the transition state of the gas-phase protolysis TaF5 + HI → TaF4I + HF, singlet path | ωB97X-D3(BJ) | interatomic distance R(Ta-F) of the cleaving bond: 2.06 Å | Ta–F Mayer BO (bond being broken): 0.59 | interatomic distance R(H-I) of the cleaving bond: 1.82 Å | H–I Mayer BO (bond being broken): 0.60 | forming Ta–I bond length: 2.91 Å | MBO of the forming Ta–I bond: 0.55
the gas-phase dissociative electron attachment e⁻ + CoCp(PH3) → Co(PH3)⁻ (rearranged) + Cp | r2SCAN-D4//ωB97X-D3(BJ) (remark: not checked against measurements) | thermochemical onset at 0 K: 2.88 eV
surface dissociation of adsorbed O2 to 2 adsorbed O atoms on the aluminum-terminated (110) facet of Al3Ta | RPBE//rev-vdW-DF2 (remark: it probably has a faster way to split; no saddle, as the path falls straight to the products; a reactant or product has no intact minimum) | E_a,app along the proposed path (gas-phase reactant as reference): -2.29 eV
SiCl4 adsorption complex on clean Ta(110), adsorbed as the whole molecule, 0.81 per square nanometre | r2SCAN+rVV10 (remark: at best metastable, as a reacted form is lower in r2SCAN+rVV10) | shortest bond from adsorbate Cl to surface Ta: 2.90 Å | maximum adsorption-induced Si–Cl bond length change: 0.022 Å
isolated C⁰–F⁰ atom pair, lowest state identified, spin-unrestricted SCF | scalar-relativistic LDA (remark: unlike r2SCAN's) | 2M_S at R = 0.05 Å: 1 | 2M_S at R = 0.15 Å: 1
N adatom on Rh(111) already carrying 2.0 CN species/nm², lateral cell area: 1.01 nm² | rev-vdW-DF2 | shortest N–Rh bond length between adsorbate and surface: 1.89 Å
dissociative (e,2e) reaction of gas-phase CF3CHFCHF2 leading to neutral CHF2CFCF3 and the H⁺ ion, parent molecule: 1,1,1,2,3,3-hexafluoropropane | ωB97M-V//ωB97X-D3(BJ) | thermochemical onset at 0 K: 17.74 eV
clean Cu(111) surface, (cyclopentadienyl)tris(dimethylamido)hafnium adsorbed on a full inhibitor layer of pivalic acid (bound by tBuCOOH → C5H9O2* + ½ H2; 3.4 per nm²), supercell area 1.48 nm², p_gas = 10 Pa | transition-state theory on rev-vdW-DF2//r2SCAN+rVV10 (remark: not checked against measurements; with estimated vibrations) | common logarithm of the fraction of sites occupied by the intact molecule at equilibrium at 250 °C, disregarding reactions: -10.6
an O vacancy near the interface of amorphous HfO2 on amorphous InGaZn4O7, 0.2 Å into the amorphous HfO2 from interface 1, at a site bonded to 2 Hf + 1 Zn | TASK (remark: one site in one model; shallow levels aren't counted; the defect moves or rebonds away from this site; a lower structure may be missing) | charge state stable throughout the band gap of amorphous InGaZn4O7: 2 e
(2×2)-O/Ru(0001) (0.25 ML, hcp hollow), C atom (bonded to 4 C) of intact adsorbed tBuCOOH, surface coverage 0.99 nm⁻² | RPBE ΔSCF on r2SCAN+rVV10 geometries (remark: its lab check passed, but had no case like this; the hole is probably overscreened in this small cell) | E_B(C 1s) (E_F = 0, calibrated to one experimental line): 285.66 eV
an O vacancy with added H near the interface of amorphous HfO2 on amorphous In2O3, 0.0 Å into the amorphous HfO2 from interface 1 | HSE06 (remark: one site in one model; one charge is only metastable; the glass itself may hold the carrier; the passivant doesn't stay bonded at the defect; includes a wider rearrangement of the stack; its depth differs with its charge; this method missed its lab check) | (+3/+1) charge transition level above the VBM of amorphous In2O3: 2.98 eV
oxygen-deficient ferroelectric o-phase Hf0.5Zr0.5O2 (Pca2_1), uncompensated, O-site vacancy fraction 1.56%, (001)-oriented film at -2% epitaxial strain, biaxial, one Hf16Zr16O63 special quasirandom structure, uniform switching through the Pbcm phase, oxygen ions passing through the cation planes | PBEsol (remark: the same calculation in r2SCAN+rVV10 missed its lab check; real films switch at far lower fields) | E_c,int from the path's maximum slope, forward direction: 19.1 MV/cm | E_c,int from the path's maximum slope, backward direction: 19.2 MV/cm